Task: estimate the rev-vdW-DF2 result for the reaction HN(CH3)2* → N(CH3)2* + H* on Al-terminated γ-TiAl(110) precovered with 8.8 C per nm² (supercell area of 1.37 nm²) (remark: not checked against measurements; the surface itself rearranges; the layer rearranges into a lower form than its reference; an adsorbed state may be short-lived; the layer has a lower arrangement that the search missed; may include a further rebuilding of the surface; the layer is metastable).
Answer: reaction energy (each species adsorbed separately) -0.91 eV

Q: What does optB88-vdW//rev-vdW-DF2 give for the reaction SiH2Cl2* → SiH2Cl* + Cl* on Si-terminated NbSi2(10-12) precovered with 7.8 CH3 per nm² (supercell area of 1.53 nm²) (remark: not checked against measurements; the surface itself rearranges; it may split as it lands; the layer rearranges into a higher form than its reference, and a lower one may exist; may include a further rebuilding of the surface)?
A: The reaction energy (each species adsorbed separately) is -0.10 eV.

Task: estimate the rev-vdW-DF2 result for the surface reaction Al(CH3)2Cl2(ads) + RuCl(CO)3(ads) → Ru(CH3)Cl(CO)3(ads) + Al(CH3)Cl2(ads) on Al/Ru-terminated RuAl(110) (remark: this method puts whole depositions too far uphill; a bond is so stretched that an adsorbate may be little more than its pieces).
Answer: reaction energy (each species adsorbed separately) -0.40 eV

Q: What does RPBE//rev-vdW-DF2 give for the reaction Si3H8* → SiH3SiH2* + SiH3* on Si-terminated PtSi(011) (axes b < a < c) precovered with 15.8 Si per nm² (1.58 nm² cell) (remark: not checked against measurements; the surface itself rearranges; the layer rearranges into a lower form than its reference; the search may have missed a lower arrangement of the layer)?
A: The reaction energy (each species adsorbed separately) is -1.30 eV.

Q: What does optB88-vdW//rev-vdW-DF2 give for the reaction cyclo[C(CHCH3)CHCHCHCH]* → cyclo[C(CHCH2)CHCHCHCH]* + H* on Al-terminated Ni2Al3(10-11) (remark: not checked against measurements)?
A: The reaction energy (each species adsorbed separately) is -0.20 eV.

Task: estimate the PBE0-D3(BJ) on r2SCAN+rVV10 geometries result for the reaction Ga-O + NH3 → Ga-NH2 + H-O of one molecule with one Ga-O bond in Ga2O3 with an amorphous structure (one typical bond, r = 2.01 Å, θ(Ga–O–Ga) = 112°/136° to it, nearest neighbors of attacked Ga: 6 O, of leaving O: 3 Ga) (remark: the same calculation in r2SCAN+rVV10 missed its lab check on reaction energies; a learned potential made the glass; other bonds change too; the search is unsure in glasses with a metal; includes a lasting rearrangement of the glass).
Answer: reaction energy (from the free gas and the empty glass, negative if favourable) 1.59 eV

Q: What does RPBE//rev-vdW-DF2 give for the surface step Ir(CH2CHCH2)(CO)3* + O* → Ir(CH2CHCH2)(CO)2* + CO2* on the (100) face of iridium (remark: this method puts whole depositions too far uphill)?
A: The reaction energy (each species adsorbed separately) is 0.55 eV.

Task: estimate the HSE06-D3(BJ)//r2SCAN+rVV10 with a ωB97M-V cluster correction result for the etch step (*Ge)2(*GeH)GeF + F(g) → (*Ge)2GeF2 + *GeH• (F• breaking the Ge-Ge dimer bond) on Ge(100)-(2×1):H with one H on each dimer atom (1.28 nm² supercell) (remark: not checked against measurements).
Answer: reaction energy (from the separated reactants to the product) -3.34 eV

Task: estimate the rev-vdW-DF2 on r2SCAN+rVV10 geometries result for the reaction P-O + H2S → P-SH + H-O of one molecule with one P-O bond in B- and P-doped silica glass with B:P:Si = 3:2:14 (simulated as Si28B6P4O75) (3-bond average, typical sites) (remark: the same calculation in r2SCAN+rVV10 missed its lab check on reaction energies; the glass is a bond-switching model).
Answer: reaction energy (from the free gas and the empty glass, negative if favourable) 0.59 eV

Task: estimate the RPBE//r2SCAN+rVV10 result for the etch step *RuO + *O → RuO2(g) (the Ru is an adatom, and takes O from the terrace) on Ru(10-10) with 9.8 O per nm² on its terrace (0.92 nm² cell) (remark: not checked against measurements; another form of the site takes a further ligand with no barrier; its electronic state is in doubt; r2SCAN+rVV10's magnetism here may be an artefact).
Answer: reaction energy (to the adsorbed products, before desorption) -0.21 eV and reaction energy (to the adsorbed product in its lowest form found) -1.61 eV

Task: estimate the rev-vdW-DF2 result for the reaction SiH3CH3* → SiH2CH3* + H* on Si-terminated CoSi2(111) precovered with 2.7 Me-amd per nm² (1.49 nm² cell, Me-amd: N,N'-dimethylacetamidinate) (remark: not checked against measurements; the layer rearranges into a lower form than its reference; an adsorbed state may be short-lived; the layer has a lower arrangement that the search missed).
Answer: reaction energy (each species adsorbed separately) -0.76 eV

Q: What does optB88-vdW//rev-vdW-DF2 give for the elementary step CH3CCH* → CH2CCH* + H* on the Al/Cu-terminated θ-CuAl2(101) surface (remark: not checked against measurements)?
A: The reaction energy (each species adsorbed separately) is 0.44 eV.

Task: estimate the r2SCAN+rVV10//rev-vdW-DF2 result for the reaction Si3H8* → SiH3SiH2SiH2* + H* on Si-terminated IrSi(011) (axes b < a < c) precovered with 4.4 PF3 per nm² (1.57 nm² cell) (remark: not checked against measurements).
Answer: reaction energy (each species adsorbed separately) -1.19 eV

Task: estimate the RPBE//rev-vdW-DF2 result for Al(CH3CH(CH2)CH3)3Cl* ⟶ Al(CH3CH(CH2)CH3)2Cl* + CH3CH(CH2)CH3* over Al-terminated D023-ZrAl3(110) (remark: this method puts whole depositions too far uphill).
Answer: reaction energy (each species adsorbed separately) -0.37 eV

Q: What does r2SCAN+rVV10//rev-vdW-DF2 give for the reaction Hf(HN(CH3)2)(N(CH3)2)3(NH)* → Hf(N(CH3)2)3(NH)* + HN(CH3)2* on Hf/N-terminated HfN(100) (remark: this method puts whole depositions too far uphill)?
A: The reaction energy (each species adsorbed separately) is -0.45 eV.

Task: estimate the rev-vdW-DF2//r2SCAN+rVV10 result for the reaction SnH3* + H* → SnH2* + H2(g) (elimination from an adsorbed fragment; the group's H leaves with the other site's H) at two bonded surface atoms (Ge-SnH3 and Ge-H) on silicon (110) passivated with hydrogen except at the sites involved (cell area 1.25 nm²) (remark: not checked against measurements).
Answer: reaction energy (to the separated products, at the best site found) 1.06 eV

Q: What does rev-vdW-DF2 give for SiH3Cl* dissociation to SiH2Cl* and H* on N(CH3)2-precovered (3.7 nm⁻²), Si-terminated C54-TiSi2(111) (supercell area of 1.36 nm²) (remark: not checked against measurements; an adsorbed state may be short-lived; it may split as it lands; the layer rearranges into a higher form than its reference, and a lower one may exist)?
A: The reaction energy (each species adsorbed separately) is -0.16 eV.

Q: What does optB88-vdW//rev-vdW-DF2 give for CH3C(CH)NC(CH2)NC(CH2)CH3* → CH3C(CH)NC(CH2)NC(CH2)CH2* + H*, Al/Cu-terminated η2-CuAl(001), axes b < c < a (remark: not checked against measurements)?
A: The reaction energy (each species adsorbed separately) is 0.48 eV.

Q: What does optB88-vdW//rev-vdW-DF2 give for the reaction Zr(CH3O)(MeCp)2(CH3)* → Zr(CH3O)(MeCp)2(CH2)* + H* on Si-terminated ZrSi2(021) (axes c < a < b) (remark: this method puts whole depositions too far uphill)?
A: The reaction energy (each species adsorbed separately) is -0.86 eV.

Q: What does r2SCAN+rVV10 give for the etch step (*Si)2(*SiH)SiH + H(g) → (*Si)2SiH2 + *SiH• (H• breaking the Si-Si dimer bond; biaxially strained by +2%) on H-terminated Si(100)-(2×1) (one H per dimer atom) (cell area 1.23 nm²) (remark: not checked against measurements)?
A: The reaction energy (from the separated reactants to the product) is -1.35 eV.

Q: What does rev-vdW-DF2//r2SCAN+rVV10 give for the etch step *OH + *OH → *O + H2O(g) (H2O forming from OH and a neighbouring OH; once the site has reacted with 2 HCl) on pristine monoclinic WO3(001) (1.08 nm² supercell) (remark: not checked against measurements; other bonds change too; the initial surface may have a lower form)?
A: The reaction energy (to the separated products, at the best site found) is 0.46 eV.

Q: What does RPBE//rev-vdW-DF2 give for SiH3CH3* → SiH2CH3* + H* on Co/Si-terminated CoSi(100) with 0.6 iPr-dad per nm² (1.56 nm² cell, iPr-dad: 1,4-diisopropyl-1,4-diazabutadiene) (remark: not checked against measurements; an adsorbed state may be short-lived; it may split as it lands)?
A: The reaction energy (each species adsorbed separately) is -0.24 eV.

Task: estimate the RPBE//rev-vdW-DF2 result for the surface reaction CHCHNCH_ads → CHCHN_ads + CH_ads on NiAl(100), Al termination (remark: not checked against measurements).
Answer: reaction energy (each species adsorbed separately) -1.22 eV

Q: What does r2SCAN+rVV10 give for the etch step Br2(g) → Br (on 1 O) + Br (on 2 Zr), with the surface's O-Zr and Zr-O formed, and O-Zr and Zr-O parted (Br2 breaking its Br-Br bond) on pristine monoclinic ZrO2(001) (1.07 nm² supercell) (remark: not checked against measurements; the surface is metastable, as it has a lower form)?
A: The reaction energy (from the separated reactants to the product) is -1.61 eV.